r²SCAN predicts that cubic CsPbCl3 (space group Pm-3m) has a lattice constant a of 5.674 Å. Experimentally, CsPbCl3 (Pm-3m) has a = 5.61 Å (cubic perovskite). vdW-DF2 predicts that dibismuth trimolybdenum dodecaoxide (space group P21/c, #14) (remark: it relaxed far from the starting structure) has a formation energy of -2.09 eV/atom. AM05 predicts that D019 Mg0.75Cd0.25 has a lattice constant a of 6.244 Å and a lattice constant c of 5.049 Å. Experiment gives it a = 6.26, c = 5.07 Å (D0_19, phase below 160 °C). BEEF-vdW, with its ensemble's spread gives CdCl2-type cobalt chloride (space group R-3m, #166) a formation energy of -0.74 eV/atom. Experiment gives CoCl2 (R-3m) a formation enthalpy of -312.5 kJ/mol (hexagonal, 298 K).